DFT results

NbAu2Zn3 [P4/mmm], (101) surface, 8.3 Å film
functional: SOGGA
E_vac − E_F: 4.72 eV